crystal	system	method	remark	electron effective mass from the plasma frequency (undoped host in jellium, same n) [m₀]	unscreened plasma energy ħω_p of the undoped host at the same electron density in jellium [eV]
Te-substituted GaP (F-43m, 3.12% Te occupancy on the P site, 7.7×10²⁰ cm⁻³)	neutral dopants on a regular lattice, r2SCAN cell of the dopant-free crystal, SOC off	TASK on r²SCAN geometries	the same calculation in HSE06 missed its lab check; the sampled k-points may miss some valleys	0.402	1.63